First-principles data

HSE06 on r2SCAN geometries predicts that a Ga atom (bonded to 4 O; 2.47 Å from the defect) at interstitial H (charge -1; as a hydroxyl; nearest metals Ga at 2.4 Å, Ga at 2.4 Å, Ga at 2.5 Å, Ga at 2.7 Å and In at 2.9 Å) in indium gallium oxide (amorphous, 1 In per 2 Ga) (remark: such values missed their lab check; a learned potential made the glass; metals trap two of the electrons, and in HSE06 such forms are almost never as stable as charge +1; includes a lasting rearrangement of the glass) has a quadrupole coupling C_Q of ⁷¹Ga of -11.6 MHz.